* (11-20) rhombohedral CsRhSe2 surface in R3m, 7.8 Å thick: SCAN electron affinity 2.52 eV
* trigonal NbV2S6 in P-31m: HSE06+D3(BJ) (remark: doubtful: it includes the strain energy of another functional's geometry) energy of mixing from VS2 and NbS2 in the P-3m1 structure 0.464 meV/atom
* tetragonal Si5C3 in I-42m, Sb_Si (4-fold site), Sb doping level: 4%: r2SCAN lattice constant a 4.679 Å, lattice constant c 9.208 Å, mean distance from the doped site to its 4 nearest neighbours 2.396 Å, change in volume per atom 1.340 %
* (0001) rhombohedral Y2Pt6P surface in R-3m, 22.7 Å thick: HSE06 work function 4.67 eV